{"compound": "4H-SiC", "space_group": "P63mc", "system": "As on Si's site next to Cl on C's site, 4H polytype, charge +1, spin 1/2, on the hexagonal site of C and the hexagonal site of Si, about Cs symmetry, nucleus: Cl with 3 Si at 2.20 to 2.45 Å, part of the defect, 2.45 Å from the atom with the most spin", "method": "PBEsol on HSE06 geometries", "quadrupole coupling eQVzz/h of ³⁵Cl [MHz]": 22.0, "net spin on the atom (in its Voronoi cell) [electrons]": 0.023}
{"compound": "baddeleyite (O2Zr)", "system": "complex of a Cl atom occupying an O lattice site and a Nb atom occupying a Zr lattice site, charge +1, spin 1/2, on the O site with 3 Zr at a mean 2.09 Å, about C1 symmetry, nucleus: Cl with 1 Nb at 2.37 Å, 2 Zr at 2.45 to 2.62 Å and 3 O at 2.63 to 2.70 Å, part of the defect, 2.37 Å from the atom with the most spin", "method": "PBEsol on HSE06 geometries", "remark": "the sign means little, as η is near 1", "quadrupole coupling eQVzz/h of ³⁵Cl [MHz]": -13.3}
{"compound": "sapphire (Al2O3)", "system": "complex of a Cl atom occupying an O lattice site and a Ga atom occupying an Al lattice site, charge +2, spin 1/2, about C1 symmetry, nucleus: Cl with 3 Al at 2.14 to 2.27 Å and 1 Ga at 2.33 Å, part of the defect, 2.76 Å from the atom with the most spin", "method": "hybrid DFT (HSE06)", "quadrupole coupling eQVzz/h of ³⁵Cl [MHz]": 14.0, "field-gradient asymmetry η": 0.61, "net spin on the atom (in its Voronoi cell) [electrons]": 0.006, "net p spin on the atom (in its PAW sphere) [electrons]": 0.006}
{"compound": "C-type O3Y2", "system": "Cl atom occupying an O lattice site, charge -1, spin 1, about C1 symmetry, nucleus: Cl with 4 Y at 2.54 to 2.75 Å and 2 O at 2.90 Å, part of the defect, 2.66 Å from the atom with the most spin", "method": "hybrid DFT (HSE06)", "quadrupole coupling eQVzz/h of ³⁵Cl [MHz]": -4.78, "field-gradient asymmetry η": 0.88, "net spin on the atom (in its Voronoi cell) [electrons]": 0.013, "net s spin on the atom (in its PAW sphere) [electrons]": 0.001, "net p spin on the atom (in its PAW sphere) [electrons]": 0.002, "net d spin on the atom (in its PAW sphere) [electrons]": 0.002}